Simulation summary

With r²SCAN molecular dynamics, we obtain for the recoil ejection of SiCl3 from the surface of α-quartz SiO2(0001) with 9.7 geminal silanols per nm², then modified (OH replaced by Cl: 9.7 per nm²) (kick along the outward normal to the group SiCl3 as a whole, which has 1 Si-O bond to the surface and whose Si lies 1.94 Å below the highest atom, 1.44 nm² cell at 0 K, one trajectory after a recoil of 15.58 eV) a largest substrate-atom displacement u_max at the instant the emitted SiCl3 gets clear of 2.80 Å. With r²SCAN molecular dynamics, we obtain for the recoil ejection of SiF from the surface of H-terminated Si(110) (initially one H per surface Si) with 2.4 H atoms per nm² replaced by F (10.07 eV center-of-mass recoil of SiF along the outward normal, with its Si atom 1.31 Å below the highest atom and 3 Si-Si bonds to the substrate, cell area 1.25 nm², T = 0 K, one trajectory) a largest substrate-atom displacement u_max at the instant the emitted SiF gets clear of 0.56 Å. Calculations on the recoil ejection of OH from the surface of a-HfO2 (6.7 OH/nm²) (individual trajectory after a 8.147 eV surface-normal kick toward the vacuum on OH as a whole, linked to the slab by 2 O–Hf bonds, its O located 1.41 Å below the uppermost atom, 1.19 nm² cell at 0 K) with r²SCAN molecular dynamics (remark: a learned potential made the glass) yield a largest substrate-atom displacement u_max at the instant the emitted OH gets clear of 0.89 Å.